Calculated properties

When CoIrSi in Pnma is calculated with r²SCAN, the spontaneous magnetization is 0.44 T and the spin polarization at E_F is -22 %.

We ran r²SCAN on Fe₇Co₄Ga in P1̄ and found that its spontaneous magnetization is 2.20 T and its spin polarization at E_F is -32 %.

We ran r2SCAN+rVV10 on RbCeBeSe₄ in P2₁/m and found that its spontaneous magnetization is 0.018 T and its spin polarization at E_F is 79 %.

We ran r²SCAN on Y2TaNbGe2 in P-4m2 and found that its spontaneous magnetization is 0.12 T and its spin polarization at E_F is 37 %.

We ran r²SCAN on RbCa(CO₃)₂ in C2/c and found that its spontaneous magnetization is 0.081 T and its spin polarization at E_F is -100 %.

When AgPtCl₂F₄ in C2/m is calculated with r²SCAN, the spontaneous magnetization is 0.085 T and the spin polarization at E_F is -63 %.

We ran r²SCAN on Y2ZnInAl in P21/m and found that its spontaneous magnetization is 0.058 T and its spin polarization at E_F is 11 %.

When Cr(Se2O5)(SeO4) in Cc is calculated with r²SCAN, the spontaneous magnetization is 0.12 T.

When NiPdPt₄ in P4/mmm is calculated with r²SCAN, the spontaneous magnetization is 0.35 T and the spin polarization at E_F is -36 %.

When La₄SnCSb in Cmcm is calculated with r²SCAN, the spontaneous magnetization is 0.024 T and the spin polarization at E_F is 31 %.

We ran r2SCAN+rVV10 on NpSe4Cl6 in P-1 and found that its spontaneous magnetization is 0.11 T.

When Na₃CaMgCr₃Si₈O₂₄ in P2 is calculated with r2SCAN+U, the spontaneous magnetization is 0.25 T.

We ran r2SCAN+U on K₅Ce₂(SO₄)₆·H₂O in Cc and found that its spontaneous magnetization is 0.021 T and its spin polarization at E_F is 100 %.

When CaEuCr₂O₆ in Pmn2₁ is calculated with r2SCAN+U, the spontaneous magnetization is 1.18 T and the spin polarization at E_F is 100 %.

When NiPt₂Au in P4mm is calculated with r²SCAN, the spontaneous magnetization is 0.28 T and the spin polarization at E_F is -50 %.

We ran r²SCAN on Ni₅InSe₈ in F4̄3m and found that its spontaneous magnetization is 0.13 T and its spin polarization at E_F is 99 %.